Calculated properties

| formula | space group | theory | c44 [GPa] | Poisson's ratio (Hill) | aggregate compressional wave velocity VP [km s⁻¹] | transverse acoustic velocity vT in polycrystalline form [km s⁻¹] | elastic-constant Debye temperature TD [K] |
|---|---|---|---|---|---|---|---|
| CaLaAuCu | F-43m, No. 216 | LDA | 27.25 | 0.340 | 3.569 | 1.757 | 207.8 |